formula; space group; method; average volume per atom [A^3/atom]
Li4OI2; I4/mmm; GGA-PBEsol; 17.9